According to HSE12s, a (010) film of Ca2VO4 (about 14 Å thick (on the ordered crystal's own axes)) has a magnetic moment per atom of 0.14 μ_B/atom. According to LDA, the (100) surface of In5PAs2Sb2 (space group Imm2) (8.8 Å film) (remark: doubtful: it includes the strain energy of another functional's geometry) has a surface energy γ of 0.58 J/m².